{"compound": "low-density amorphous structure of InGaZnO4 at 5.24 grams per cubic centimetre", "system": "Zn atom (bonded to 4 O; to 5 O without the defect; 2.33 Å from the defect) at an O vacancy holding one H (charge -1; as H on metal; the missing O was bonded to 2 In and 2 Zn; nearest metals Zn at 2.1 Å, In at 2.2 Å, In at 2.3 Å, Zn at 2.3 Å and Ga at 3.4 Å)", "method": "DFT-r2SCAN", "remark": "such values missed their lab check; a learned potential made the glass; it may ionize in a larger cell; metals trap two of the electrons, and in HSE06 such forms are almost never as stable as charge +1", "⁶⁷Zn quadrupolar coupling constant C_Q [MHz]": -28.3, "EFG asymmetry parameter η": 0.80}